Simulation summary

formula  space group  system  method  remark  result  measured
monoclinic PtGe₂Te₂S₂  C2/m  -  r2SCAN+rVV10  -  one-dimensional rms displacement of Pt atoms at 0 K 0.030 Å; one-dimensional rms displacement of Ge atoms at 0 K 0.042 Å; one-dimensional rms displacement of Te atoms at 0 K 0.036 Å; one-dimensional rms displacement of S atoms at 0 K 0.056 Å  -
tetragonal CaBi₂O₆ (calcium bismuth oxide)  P4₂/mnm  mobile electrons  HSE06 + SOC  -  thermoelectric power at 600 K and a carrier density of 1e+18 cm⁻³ -419 μV K⁻¹; thermoelectric power at 600 K and a carrier density of 1e+19 cm⁻³ -228 μV K⁻¹; thermoelectric power at 600 K and a carrier density of 1e+20 cm⁻³ -80 μV K⁻¹  -
trigonal Ca₂MgO₃ (calcium magnesium oxide)  P3̄m1  -  DFT-r2SCAN  -  volume 12.2 A^3/atom  -
anti-K2NiF4-type K₄OBr₂  -  -  r2SCAN+rVV10  -  one-dimensional rms displacement of K atoms at 298 K 0.194 Å; one-dimensional rms displacement of O atoms at 298 K 0.127 Å; one-dimensional rms displacement of Br atoms at 298 K 0.176 Å  -
Ta4CN  C2/m  -  DFT-r2SCAN  -  rms displacement of N along the a axis at 298 K 0.061 Å; u_rms(N) along b at 298 K 0.060 Å; root mean square atomic displacement (N, ∥ c, 298 K) 0.058 Å  -
hexagonal Gd₃CdAlS₇ (gadolinium cadmium aluminum sulfide)  P6₃  600 K  DFT-r2SCAN  -  phonon frequency below which 50% of the heat is carried 33 cm-1; phonon frequency below which 90% of the heat is carried 85 cm-1  -
monoclinic SrLaMnTaO₆  Pc  600 K  r2SCAN+U  -  phonon frequency below which 50% of the heat is carried 48 cm-1; phonon frequency below which 90% of the heat is carried 160 cm-1  -
cubic BiIrTe (bismuth iridium telluride)  P2₁3  -  DFT-r2SCAN  -  maximum thickness-shear electromechanical coupling coefficient k² 0.1 %; max. e31,f (clamped film) 0.16 C m⁻²; energy-harvesting figure of merit FOM_max 0.1 GPa  -
LaInO3  P63cm  -  DFT-r2SCAN  signs depend on the cell's orientation  d15 0.3 pC/N; d31 -1.3 pC/N; d33 2.7 pC/N  -
orthorhombic HfAsS  Immm  -  PBEsol + SOC  -  ħω_p,a 2.5 eV; ωp (E ∥ b) 0.88 eV; ωp (E ∥ c) 0.88 eV  -
rhombohedral Ba₄Nb₂TeO₁₂  R3m  600 K  DFT-r2SCAN  -  κL,a 1.6 W/m-K; κL along b 1.6 W/m-K; LTC along the c-axis 1.2 W/m-K  -
chalcopyrite ZnGeP₂  I4̄2d  -  DFT-r2SCAN  -  n (E ⊥ c) 3.239; index of refraction for c-polarized light 3.277  refractive index = 3.07 (single crystal, at 10600 nm, in the basal plane, 293 K), refractive index = 3.15 (single crystal, at 5300 nm, along c, 293 K)